First-principles data

When Sc4B5C3 (space group Pmm2) is calculated with DFT-PBE, the E_f is -0.68 eV per atom.

When Ca2MnAlO5 (space group Pnma) is calculated with r2SCAN+U, the E_f is -3.02 eV per atom.

When manganese palladium oxide (Mn4Pd9O26) (space group P2/m) is calculated with r2SCAN+U, the E_f is -0.90 eV per atom.

We ran HSEsol on MgPo (space group P4_2/mnm) and found that its E_f is -0.72 eV per atom.

When FeNi3 intermetallic (space group I4/mmm) is calculated with DFT-r2SCAN, the E_f is -0.10 eV per atom.

We ran DFT-PBE on rubidium hafnium sulfide (Rb4HfS4) (space group P-42_1c) and found that its E_f is -1.37 eV per atom.

When CeMgIrIn3 (space group Cmcm) is calculated with DFT-r2SCAN, the E_f is -0.48 eV per atom.

We ran DFT-r2SCAN on magnesium beryllium oxide (MgBe4O5) (space group Cmc2_1) and found that its E_f is -2.92 eV per atom.